Computed values

With DFT-r2SCAN, we obtain for trigonal Y3PSb2 (P-3m1) (+1.5% biaxial strain parallel to (0001)) a volume of 27.9 Å³ per atom.

Calculations on hexagonal ordered Cs2Rb0.5K0.5Bi (P-6m2) with DFT-PBEsol yield a volume of 52.2 Å³ per atom.